Calculated properties

PBEsol gives a substitutional F impurity at the O site (FO) (6-fold site) in tetragonal SrHfO₃ (1 of 18 replaced) a cell length a of 5.717 Å, a lattice constant c of 8.293 Å, an average distance from the dopant site to its 2 nearest neighbors of 2.200 Å and a ΔV_atom/V_atom of 0.843 %. HSE06@PBE predicts that ordered Mg₃As₁.₅P₀.₅ (space group R3̄m, #166) has a theoretical VBM–CBM gap of 1.37 eV. PBE+D3 predicts that the LaCuOSe(100) surface (space group P4/nmm, #129) (8.1 Å thick) has an EA of 2.16 eV. PBEsol predicts that α-quartz GeO₂ (space group P3₂21, #154) has a cell length a of 4.988 Å and a lattice constant c of 5.693 Å. Experimentally, GeO2 (P3221) has a = 4.987, c = 5.652 Å (α-quartz type, 299 K). PET-OMAD-S (machine-learned potential) gives the (100) surface of Mo3Ag2 (space group C2/m) (13.6 Å film) a surface energy γ of 2.62 J m-2. PBE gives the Lu₂Sc₃N₅(010) surface (space group Immm, #71) (9.2 Å thick) an EA of 3.21 eV. LDA predicts that a substitutional Si impurity at the N site (SiN) in NiN₂O₆ (space group Pa3̄, #205) (1 of 8 replaced) has a theoretical widest DOS gap near the Fermi level E_F of 0.457 eV and a theoretical E_LUMO − E_HOMO of 0.078 eV. PBE predicts that the (100) surface of Au9HgSn2 (space group C2) (8.7 Å film) has a theoretical VBM–CBM gap of 0.00 eV. PBEsol predicts that a substitutional Cl impurity at the Se site (ClSe) in Zr₂As₃Se (space group P4mm, #99) (1 of 4 replaced) has a substitution energy of 0.51 eV. r2SCAN predicts that RbNaTiO3 (space group C2/c) has an electron effective mass m* of 2.07 m₀. PBE gives the (010) surface of TiVO4 (space group Cmmm) (6.6 Å film) a largest local magnetic moment (spin contribution) of 0.991 Bohr magnetons. HSE06@PBE gives Li₂BiAsO₆ (space group R3, #146) (remark: doubtful) a theoretical widest DOS gap near the Fermi level E_F of 2.981 eV. PBE0@PBE predicts that a substitutional Tl impurity at the Rb site (TlRb) (site 3 of 3) in Rb₂Zr₃OF₁₂ (space group R3̄m, #166) (1 of 4 replaced) has a theoretical widest DOS gap near the Fermi level E_F of 7.891 eV and a theoretical E_LUMO − E_HOMO of 7.891 eV. PBE predicts that a substitutional Nb impurity at the Ta site (NbTa) in TaRu (space group R3̄m, #166) (1 of 16 replaced) (remark: doubtful: it includes the strain energy of another functional's geometry) has a substitution energy of 0.18 eV. vdW-DF-cx predicts that the neutral Cs vacancy (Vac(Cs)) (12-fold site) in Cs₃ScV₂O₈ (space group P3̄m1, #164) (cell size N_atoms = 28) has a theoretical widest DOS gap near the Fermi level E_F of 3.073 eV and a theoretical E_LUMO − E_HOMO of 0.000 eV. LAK gives a substitutional F impurity at the O site (FO) in NaO₄I (space group C2/c, #15) (1 of 16 replaced) a net μ_spin per cell of 1 Bohr magnetons and a largest local magnetic moment (spin contribution) of 0.220 Bohr magnetons. PBE gives TiMoN (space group I-4m2) a cell length a of 4.246 Å, a lattice constant c of 8.028 Å, a crystal density of 7.241 g/cm3, a mean nearest-neighbor separation of 2.083 Å and a shortest interatomic distance of 2.079 Å. MACE-MPA-0 (machine-learned potential) predicts that the Pt₃Pd₂(001) surface (space group C2/m, #12) (4.4 Å thick) has a surface energy γ of 1.75 J m-2. PBEsol predicts that the MgCdZn₂O₄(112̄0) surface (space group P3m1, #156) (8.3 Å thick) has a surface energy γ of 0.95 J m-2. PBEsol predicts that the neutral O vacancy (VO) (4-fold site) in ordered Sn₀.₅Si₀.₅O₂ (space group P4̄2₁m, #113) (pure-element reservoirs, 24-atom supercell) has a ΔE_f of 4.02 eV. PBEsol predicts that a substitutional Pb impurity at the Hf site (PbHf) (next to 3 C and 3 N) in CrHf₂CN₂ (space group P3m1, #156) (with 25% lead) has a cell length a of 3.184 Å, a lattice constant c of 7.965 Å, an average distance from the dopant site to its 6 nearest neighbors of 2.765 Å and a ΔV_atom/V_atom of 9.126 %. PBE+D3 predicts that the InAlO₃(010) surface (space group Cc, #9) (12.3 Å thick) has an EA of 4.42 eV. r2SCAN gives a neutral Y-on-In antisite (YIn) in YSc₂InN₄ (space group P2/m, #10) (pure-element reservoirs, 32-atom supercell) a ΔE_f of -4.05 eV. PBE predicts that the (010) surface of AuAg (space group Pmmn) (10.1 Å film) (remark: doubtful: it includes the strain energy of another functional's geometry) has a surface energy γ of 0.81 J m-2. LDA gives ordered Hf₀.₅Ti₀.₅N (space group P4/mmm, #123) an electronic density of states near the Fermi level (within about 0.2 eV) of 0.393 states/eV per atom and a mean Fermi speed of 7.611 10⁵ m/s. PBE predicts that the (311) surface of diamond-cubic Ge (space group Fd-3m) (3.5 Å film, hydrogen-capped) has a surface energy referenced to the bulk and molecular H₂ of 0.486 J m-2. LDA gives the neutral S vacancy (VS) (site 4 of 7) in ordered MoSe₀.₂₅S₁.₇₅ (space group Cm, #8) (cell size N_atoms = 24) a theoretical E_LUMO − E_HOMO of 0.190 eV. HSE06@PBE gives the (11-20) surface of hexagonal La2O3 (space group P-3m1) (9.8 Å film) an ionization potential of 4.97 eV. PBE predicts that a neutral Ta-on-Li antisite in NaLiTa2O6 (space group R3) (40-atom cell, from the pure elements) has a ΔE_f of 4.12 eV. PBE gives a neutral Ni interstitial in Ti2CoNiSi8 (space group Cmmm) (24-atom cell) a maximum atomic displacement in the host lattice of 0.089 Å. r²SCAN+D3(BJ) gives a 2D sheet of PbGa₂GeTe₂ (space group C2/m, #12) (2L) (remark: doubtful: the gap is so narrow that the bands may be crossed or inverted) a theoretical VBM–CBM gap of 0.03 eV. MACE-MPA-0+D3(BJ) (machine-learned potential) predicts that Bi2Sb2Se3Te3 (space group C2/m) has a volume of 30.1 Å3/atom.